Calculated properties

indium zinc oxide (amorphous, 1 In per 2 Zn), Zn atom (bonded to 4 O; 3.07 Å from the defect) at interstitial H (charge +1; as a hydroxyl; nearest metals Zn at 2.5 Å, Zn at 2.5 Å, In at 2.7 Å, In at 2.9 Å and Zn at 3.1 Å) by DFT (r2SCAN) (remark: such values missed their lab check; a learned potential made the glass; includes a lasting rearrangement of the glass) → quadrupole coupling C_Q of ⁶⁷Zn -10.8 MHz, field-gradient asymmetry η 0.69
the gas-phase dissociative ionization e⁻ + W(CO)4(N2) → W(CO)3(N2)⁺ + CO + 2 e⁻ by PBE0-D3(BJ)//ωB97X-D3(BJ) (remark: not checked against measurements) → thermochemical threshold energy at 0 K 10.04 eV
vacant O site at the 180° domain wall lying in the (010) plane of the polar o-phase (Pca2₁) of Hf0.5Zr0.5O2, with the tetragonal pattern reversed and the polar layers in register, which is locally Pbca, cations ordered in planes that alternate along c, charge +1, defect at (0.25, 0.25, 0.25) of the non-polar parent's cell, 4-fold O site, one defect per 53 Å² of wall by r2SCAN+rVV10 (remark: not checked against measurements; uncorrected for its images' field, which can attract the wall) → binding energy to the wall (positive if they attract) -0.001 eV, size of its energy difference between the two domains 0.005 eV
Al2O3 on InP(001) (In-term.), P atom (bonded to 4 In at 2.52 to 2.65 Å; 2.0 Å into the InP from the interface) in a stack by PBEsol ΔSCF on HSE06 geometries (remark: atoms' shifts narrowly missed their lab check; one small model of the interface) → core-level P 2p binding-energy shift (relative to the mean line inside the InP) -0.09 eV, initial-state part of the P 2p shift (relative to the mean line inside the InP) -0.13 eV, final-state (screening) part of the P 2p shift (relative to the mean line inside the InP) 0.04 eV
the gas-phase reaction Ta(NMe2)5 + HF → TaF(NMe2)4 + HNMe2 by PBE0-D3(BJ) (remark: not checked against measurements) → reaction enthalpy at 298 K -108.2 kJ/mol, reaction entropy at 298 K and 1 bar 51 J/(mol K)
the reaction Ta(CH3)3Cl2* → Ta(CH2)(CH3)2Cl2* + H* on N-terminated ε-TaN(10-11) by harmonic transition-state theory on optB88-vdW//rev-vdW-DF2 (remark: the same calculation in rev-vdW-DF2 missed its lab check on barriers; it probably has a faster way to split) → log10 of the forward rate constant in s⁻¹ (200 °C) 9.7, log10 of the forward rate constant in s⁻¹ (300 °C) 10.3, log10 of the forward rate constant in s⁻¹ (400 °C) 10.7, log10 of the backward rate constant in s⁻¹ (300 °C, per site at unit coverages) -1.9, log10 of the reaction probability per collision from the gas (300 °C) 0.0
layered hexagonal (held flat) Al0.67Sc0.33N with B on 8.33% of the cation sites, clamped to the wurtzite phase's (0001) plane at 0% biaxial strain, one quasi-random Al28Sc16B4N48 cell by r2SCAN+rVV10 → volume per cation site 20.99 Å³, c/a ratio 1.418, mean in-plane stress (positive if tensile) -12.5 GPa
amorphous InGaZnO4 of low density (5.53 g/cm³), In atom (bonded to 5 O; 3.98 Å from the defect) at an O vacancy holding two H (charge +2; as one H on metal and a hydroxyl; the missing O was bonded to 1 In and 2 Ga; nearest metals Ga at 1.7 Å, In at 2.2 Å, Ga at 2.5 Å, Zn at 3.0 Å and Ga at 3.5 Å) by DFT (r2SCAN) (remark: not checked against measurements; a learned potential made the glass; without the cell's charged background, about 0.2 eV higher per unit of positive charge; with the core hole its sign may differ) → initial-state In 1s binding-energy shift (relative to its element's mean in the defect-free film) -0.18 eV, initial-state In 1s binding-energy shift (relative to the same atom without the defect) 0.10 eV